Simulation summary

[DFT-r2SCAN] amorphous InGaZnO4 of low density (5.24 g/cm³), Zn atom (bonded to 4 O; 3.49 Å from the defect) at an O vacancy with one H 2.3 Å away (charge +1; as H on metal; the missing O was bonded to 1 In, 1 Ga and 1 Zn; the metals nearest to the vacant site are In at 2.1 Å, Zn at 2.4 Å, Ga at 3.3 Å, In at 3.5 Å and Zn at 3.7 Å) (remark: not checked against measurements; a learned potential made the glass; includes a lasting rearrangement of the glass; without the cell's charged background, about 0.2 eV higher per unit of positive charge; with the core hole its sign may differ): Zn 1s binding energy shift without final-state effects, relative to the Zn average in the defect-free film = -0.05 eV, initial-state Zn 1s core-level binding energy shift relative to the same atom in the defect-free structure = -0.06 eV